Formula	Symmetry	System	Functional	Result	measured
zinc blende AlP	-	-	r2SCAN meta-GGA	hole effective mass (harmonic mean over directions) 0.365 m_0; melting temperature Tm 2244 K	melting point = 2550 °C (cubic)
WMo7 intermetallic	P2/m	+2.4% (100) biaxial strain	EAM (force field)	total energy per atom referenced to zero strain 24.89 meV atom⁻¹; ⟨σ∥⟩ (tension positive) 10.37 GPa	-
SnZn2GeO6	R3	-	SevenNet-0 (machine-learned potential)	stiffness matrix element C44 13.57 GPa; isotropic Poisson ratio (VRH) 0.405; polycrystalline longitudinal sound velocity 5.444 km/s; aggregate shear-wave velocity VS 2.176 km/s; Debye temperature from elastic wave velocities 328.7 K	-
SnWS3Se	P3m1	-	PBE+D3(BJ)	V/N 20.2 Å3/atom	-
RhAgCd4 intermetallic	I4/mmm	-	DFT (PBE)	frequency of the lowest Γ-point optical mode (negative values denote imaginary frequencies) 22.62 cm⁻¹	-
NbNCl	Pmn21	-	SCAN	near-Fermi-level density of states (DOS, window half-width ≈ 0.2 eV) 0.342 states/eV per atom	-
matlockite (PbFCl)	P4/nmm	-3% (001) biaxial strain	DFT (PBE)	lattice strain perpendicular to the (001) planes 5.076 %	-
CoCuAl2	P4/mmm	-3% uniaxial strain along [001]	DFT (PBE)	cell parameter a 2.920 Å; lattice parameter c 5.828 Å; ρ 5.896 g/cm3; ⟨dNN⟩ 2.503 Å; distance from aluminum to the closest atom in its first coordination shell 2.478 Å; longest Al bond length in the first coordination shell 3.087 Å	-
zirconium titanium oxide (ZrTiO4)	Pmma	(001) in-plane biaxial strain of -4.5%, no out-of-plane cell relaxation	DFT (PBE)	total energy per atom referenced to zero strain 79.25 meV atom⁻¹; ⟨σ∥⟩ (tension positive) -24.03 GPa	-
beta-Si3N4	P63/m	+2.4% biaxial strain in the (0001) plane	MACE-MPA-0+D3(BJ) (machine-learned potential)	frequency of the lowest Γ-point optical mode (negative values denote imaginary frequencies) 190.5 cm⁻¹	-
In3GaSe3S	P3m1	+2.25% shear strain between [1-100] and [0001]	r²SCAN+rVV10	calculated lowest direct band-gap energy E_dir 0.902 eV	-
yttrium gallium aluminum nitride (YGa2Al3N6)	P3m1	+1% (11-20) biaxial strain	DFT (PBE)	lattice strain perpendicular to the (11-20) planes -0.604 %	-
hafnium niobium carbide (Hf3Nb3C4)	P3m1	under 12 GPa	SCAN	near-Fermi-level density of states (DOS, window half-width ≈ 0.2 eV) 0.517 states/eV per atom	-
cadmium scandium gallium carbide (CdScGaC2)	P-4m2	-	SevenNet-0 (machine-learned potential)	stiffness matrix element C11 84.14 GPa; stiffness matrix element C12 159.0 GPa; stiffness matrix element C13 62.61 GPa; stiffness matrix element C33 211.3 GPa; stiffness matrix element C44 43.41 GPa	-
rutile NbO2	-	-	DFT (PBE)	frequency of the lowest Γ-point optical mode (negative values denote imaginary frequencies) 112.2 cm⁻¹	-
MnFe2Al intermetallic	R-3m	+2% (11-20) biaxial strain	DFT-LDA	maximum spin magnetic moment on a single atom 2.020 μ_B; ⟨σ∥⟩ (tension positive) 9.334 GPa	-